Computed values

| crystal | method | remark | result |
|---|---|---|---|
| cubic YNi2(100)/orthorhombic AlGaN2(010) [wurtzite (10-10)] stack | r2SCAN+rVV10 | this method failed a lab check: work of separation | work of separation 2.93 J/m² |
| hexagonal Ti(0001)/cubic Li3Sb(111) stack | r2SCAN+rVV10 | this method failed a lab check: work of separation | work of separation 1.34 J/m² |
| P63/mmc Tb(0001) on Pm-3m TmIn3(111) | r2SCAN+rVV10 | - | work of separation 2.22 J/m²; shortest distance across 3.19 Å; contact potential -0.837 eV |
| bilayer HfSe2 | r2SCAN+rVV10 | this method failed a lab check: work of separation | work of separation 0.284 J/m² |
| Fm-3m PbF2(110) on Imma MgB7(010) | r2SCAN+rVV10 | - | work of separation 2.10 J/m²; shortest distance across 1.88 Å; interface dipole -0.605 eV |
| rhombohedral AlF3(01-12)/cubic KCl(100) stack | r2SCAN+rVV10 | - | work of separation 0.333 J/m²; shortest distance across 2.27 Å; interface dipole 1.70 eV |
| orthorhombic BiNbO4(010)/cubic Si(110) stack | r2SCAN+rVV10 | - | work of separation 1.49 J/m²; shortest distance across 1.62 Å; interface dipole -2.79 eV |
| hexagonal InN(10-10)/monoclinic ScAl3N4(010) [wurtzite (11-20)] stack | r2SCAN+rVV10 | - | work of separation 2.02 J/m²; shortest distance across 1.92 Å; interface dipole 0.744 eV |
| P-3m1 SrMg2N2(10-11) on Fm-3m YN(100) | r2SCAN+rVV10 | - | work of separation 1.41 J/m²; shortest distance across 2.14 Å; interface dipole -0.753 eV |
| cubic Ag(100)/tetragonal YPO4(100) stack, coincidence cell 2 | r2SCAN+rVV10 | this method failed a lab check: work of separation | work of separation 0.665 J/m² |
| cubic Pt(111)/hexagonal Ta2GaC(0001) stack | r2SCAN+rVV10 | - | work of separation 6.21 J/m²; shortest distance across 2.52 Å; contact potential 0.791 eV |
| P63/mmc Ru(10-10) on Pm-3m SrZrO3(100) | r2SCAN+rVV10 | this method failed a lab check: work of separation | work of separation 2.19 J/m² |
| trigonal HfSe2(0001)/orthorhombic Al2TiO5(010) stack, coincidence cell 3 | r2SCAN+rVV10 | - | work of separation 0.315 J/m²; shortest distance across 3.00 Å; interface dipole -0.155 eV |
| hexagonal Ru(10-10)/tetragonal Cs2HgO2(001) stack | r2SCAN+rVV10 | this method failed a lab check: work of separation | work of separation 1.13 J/m² |
| cubic Na2Te(110)/tetragonal CaGeN2(110) stack | r2SCAN+rVV10 | - | work of separation 0.516 J/m²; shortest distance across 2.34 Å; interface dipole -0.159 eV |
| Im-3m Ta(110) on P63/mmc PtSn(10-10) | r2SCAN+rVV10 | - | work of separation 3.05 J/m²; shortest distance across 2.70 Å; contact potential 0.432 eV |